- interstitial In in amorphous SiO2, charge state q = +2, electron chemical potential at midgap, average over the cells' most stable sites: DD-PBE0 on r²SCAN geometries (remark: not checked against measurements; a learned potential made the glass) solution energy (against a free In atom) 0.32 eV
- pristine C54 TiSi2(001), surface Si atom (bonded to 2 Si and 4 Ti, and to B of the adsorbate; 0.1 Å above the adsorbate-free surface's top heavy atom) beside reacted B2H6 (rearranged), adsorption density 0.64 nm⁻²: r²SCAN ΔSCF on r²SCAN+rVV10 geometries (remark: its lab check passed, but had no case like this; the thin slab distorts; the surface is metastable, as it has a lower form; other products may be lower) core-level Si 2p3/2 binding energy (from the Fermi level, calibrated to one measured line) 98.99 eV, core-level Si 2p3/2 binding-energy shift (relative to the substrate's own line) 0.02 eV, initial-state part of the Si 2p3/2 shift (relative to the substrate's own line) 0.04 eV, final-state (screening) part of the Si 2p3/2 shift (relative to the substrate's own line) -0.02 eV
- clean Si(001)-2x1, reaction Si2H6(g) → Si2H5* + H* (dissociative adsorption; Si2H5 goes to the Ga atom and H to the Si atom) at the two atoms of one dimer (bare Si and bare Ga), in-plane supercell area 2.36 nm²: rev-vdW-DF2//r²SCAN+rVV10 (remark: not checked against measurements) adsorption energy before reaction (negative if bound) -0.54 eV, reaction energy (from the separated reactants to the product, at the best site found) -1.69 eV
- CaZn5 intermetallic (P6/mmm, No. 191): r²SCAN + Boltzmann transport (remark: this method missed its lab check) electron mean free path at 295 K, as ρλ over the phonon-limited resistivity (along a) 8.82 nm, electron mean free path at 295 K, as ρλ over the phonon-limited resistivity (along c) 12.0 nm, current-weighted electron mean free path at 295 K (along a) 9.63 nm, current-weighted electron mean free path at 295 K (along c) 13.5 nm
- amorphous indium gallium zinc oxide with an atomic ratio of In:Ga:Zn = 4:1:1, O atom (bonded to 3 In and 1 Ga; 3.04 Å from the defect) at interstitial H (charge -1; as a hydroxyl; nearest metals Zn at 2.5 Å, In at 2.8 Å, In at 2.8 Å, Ga at 3.0 Å and Ga at 3.1 Å): LAK on r²SCAN geometries (remark: such values missed their lab check; a learned potential made the glass; it may ionize in a larger cell; metals trap two of the electrons, and in HSE06 such forms are almost never as stable as charge +1) quadrupole coupling C_Q of ¹⁷O -1.94 MHz
- ring-closed CH2CHCHCHCHCH adsorbed on the silicon-terminated (110) face of Mo5Si3: RPBE//rev-vdW-DF2 (remark: the same calculation in rev-vdW-DF2 missed its lab check) formation energy (against CH4(g) and H2(g)) 7.50 eV
- interstitial fluorine in amorphous indium gallium oxide (In:Ga = 1:2), net charge -1, threefold-coordinated fluoride, F–Ga distance 2.01 Å, F–In distances 2.21 and 2.30 Å: r²SCAN (remark: a learned potential made the glass) highest harmonic wavenumber of the defect's atoms, with the host held 396 cm-1, Bader charge of that F -0.79 e
- amorphous In-Ga-Zn oxide (In:Ga:Zn = 1:2:1), Ga atom (bonded to 5 O at 1.86 to 2.28 Å), defect-free, quenched sample 1: r²SCAN with semicore states (remark: such values missed their lab check; a learned potential made the glass) quadrupole coupling C_Q of ⁷¹Ga -14.1 MHz
- Cu (copper) (Fm-3m, No. 225), Be on Cu's site at the top of the slip by 1/2[1-10] on (110): r²SCAN (remark: not checked against measurements) segregation energy (on the site nearest the fault plane, negative if bound) -0.335 eV
- CH3C(CH)N(a) → CH3C(C)N(a) + H(a) on the Mo(321) facet: harmonic transition-state theory on RPBE//rev-vdW-DF2 log10 of the forward rate constant in s⁻¹ (200 °C) 6.6, log10 of the forward rate constant in s⁻¹ (300 °C) 7.7, log10 of the forward rate constant in s⁻¹ (400 °C) 8.5, log10 of the backward rate constant in s⁻¹ (300 °C, per site at unit coverages) 3.6
- Cl on O's site in amorphous In-Ga-Zn oxide (In:Ga:Zn = 1:3:2), charge -1, as a chloride ion, with two electrons trapped near it, with Cl bonded to Ga at 2.47 Å, Zn at 2.65 Å: r²SCAN (remark: a learned potential made the glass; the ion has left its site, so it's more like an interstitial near a neutral vacancy) highest harmonic wavenumber of the defect's atoms, with the host held 225 cm-1, Bader charge of that Cl -0.66 e
- SiFCH3(ads) → CH3(ads) + SiF(ads) on NbSi2(10-12) with Si termination: rev-vdW-DF2 C-Si distance in the transition state (breaking bond) 2.52 Å, magnitude of the transition state's imaginary frequency (rigid slab) 122 cm-1, net Bader charge on the adsorbate in the transition state -0.50 e, zero-point correction to the forward barrier -0.04 eV
- amorphous InGaZnO4, O atom (bonded to 1 In and 2 Ga at 1.82 to 2.23 Å), defect-free, quenched sample 7: r²SCAN with semicore states (remark: such values missed their lab check; a learned potential made the glass) quadrupole coupling C_Q of ¹⁷O -3.00 MHz
- polar orthorhombic (Pca21) Hf0.5Zr0.5O2 with Ba on 3.12% of the cation sites and compensating vacancies on 1.56% of the O sites, (001) film at -2% biaxial strain, one quasi-random Zr16Hf15BaO63 cell: DFT-LDA (remark: not checked against measurements) mean static permittivity (at fixed strain) 21.9, static permittivity normal to the film (at fixed strain) 24.1, mean optical permittivity 5.33, static permittivity along the long axis a (at fixed strain) 19.2, static permittivity along b (at fixed strain) 22.5, static permittivity along the polar axis c (at fixed strain) 24.1
- gas-phase dissociation Si2H5(NiPr2) → SiH3SiH2N(CH(CH3)2)CHCH3 + CH3, parent molecule: (diisopropylamino)disilane: B2GP-PLYP-D3(BJ)//ωB97X-D3(BJ) (remark: not checked against measurements) bond dissociation energy at 0 K 3.29 eV
- P21/c-phase HfO2 with an uncompensated oxygen-vacancy concentration of 1.56% of oxygen sites, sharing the in-plane lattice of the polar phase's (111) film at +2% biaxial strain, in the orientation where its own energy is lowest, Hf32O63 computational cell: HSE06 on r²SCAN+rVV10 geometries (remark: not checked against measurements) calculated band gap (counting any defect levels) 2.8 eV
- first transition state in the aqueous cleavage of the In-O bond of In(OH)2(H2O)-OGa(OH)2(H2O) (a cluster model of an oxide of In, Ga, Zn or Sn, such as IGZO or ITO) by oxalic acid, 3 further explicit waters, etchant at 1 mol/L, a path on which the metal first binds the new group; at this point: In-O forms: ωB97M-V/SMD//B3LYP-D4 In-O Wiberg bond order (bond to the leaving group) 0.43, intrinsic atomic orbital charge on the central In 1.70 e, intrinsic atomic orbital charge on the leaving O -0.84 e, In-O Wiberg bond order (forming bond) 0.10
- hexagonal germanium(IV) oxide, hydrogen interstitial defect (H_i), charge 0, spin 1/2, about C1 symmetry, nucleus: O with 1 H at 0.98 Å and 1 Ge at 1.78 Å, 2.24 Å from the atom with the most spin: HSE (remark: this charge is never the stable one) principal ¹⁷O hyperfine value (smallest in size) -205 MHz, principal ¹⁷O hyperfine value (middle in size) -206 MHz, principal ¹⁷O hyperfine value (largest in size) -244 MHz, core-polarization part of the isotropic ¹⁷O hyperfine coupling 6.45 MHz
- amorphous indium gallium zinc oxide with an atomic ratio of In:Ga:Zn = 2:1:1, O atom (bonded to 2 In and 2 Ga; to 1 In and 2 Ga without the defect; 3.03 Å from the defect) at interstitial H (charge -1; as a hydroxyl; nearest metals Ga at 2.5 Å, Ga at 2.6 Å, In at 2.8 Å, Ga at 3.1 Å and Ga at 3.1 Å): LAK on r²SCAN geometries (remark: such values missed their lab check; a learned potential made the glass; it may ionize in a larger cell; metals trap two of the electrons, and in HSE06 such forms are almost never as stable as charge +1; includes a lasting rearrangement of the glass) quadrupole coupling C_Q of ¹⁷O 3.20 MHz
- rutile-type TiO2 with 1 Al on the Ti sublattice and 1 Cl on the O sublattice per 8-formula-unit cell, Cm symmetry, lowest in energy of the configurations tested, zero-stress cell, axes as in ideal rutile (a ≤ b), single domain at constant strain and 0 K: r²SCAN+rVV10 with PBEsol's Born charges and ε∞ (remark: this method missed its lab check; the cell is polar, so this may be a frozen ferroelectric's response; undoped rutile TiO2 comes out much too soft) permittivity between fields of ±1 MV/cm (along c) 79.2, polarization induced by 1 MV/cm (along c, in the stiffer sense) 6.69 μC/cm², energy density stored at 1 MV/cm (along c, in the stiffer sense) 3.28 J/cm³, polarization induced by 1 MV/cm (along c, in the softer sense) 7.16 μC/cm², energy density stored at 1 MV/cm (along c, in the softer sense) 3.56 J/cm³
- InP (indium monophosphide), cadmium-oxygen pair (Cd_In–O_P), charge 0, C3v symmetry, atom: the defect's O, with 3 In as neighbours: r²SCAN (remark: the structure may be metastable in r2SCAN) on-site force constant (stiffest axis, with all other atoms held) 8.35 eV/Å², on-site force constant (middle axis, with all other atoms held) 8.33 eV/Å², on-site force constant (softest axis, with all other atoms held) 2.78 eV/Å²
- supported Ta_3 cluster on bare α-Al2O3(0001), lowest-energy 2D structure, lying flat: r²SCAN+rVV10 shortest Ta-Ta distance within the cluster 2.41 Å, shortest distance to a surface O atom 2.05 Å, net Hirshfeld spin moment on the cluster 0.9 μB, adhesion energy against the free cluster frozen in this shape (positive if bound) 7.56 eV
- aqueous cleavage of the Ge-O bond of Ge(OH)2F-OSiH3 (a cluster model of SiGe's oxide) by H2O2 (keeping its O-O bond), associative pathway, 3 additional explicit waters, etchant concentration 1 mol/L: ωB97M-V/SMD//B3LYP-D4 (remark: this method missed its lab check) Gibbs energy barrier at 25 °C (largest rise from the reactants or any minimum reached first) 51.8 kJ/mol, log10 of the Eyring rate per bond in s⁻¹ (25 °C, 1 mol/L of etchant) 3.7, log10 of the second-order Eyring rate constant per bond in L mol⁻¹ s⁻¹ (25 °C, dilute limit) 3.7
- sinoite (disilicon dinitride oxide), nitrogen-vacancy pair (N_O–V_O), charge 0, spin 1/2, about Cs symmetry, nucleus: N with 2 Si at 1.69 Å, part of the defect and with the most spin: PBEsol on HSE06 geometries isotropic ¹⁴N hyperfine coupling a 19.7 MHz, axial ¹⁴N hyperfine coupling b (A∥ = a + 2b) 31.0 MHz, quadrupole coupling eQVzz/h of ¹⁴N 4.16 MHz, net spin on the atom (in its Voronoi cell) 0.677 electrons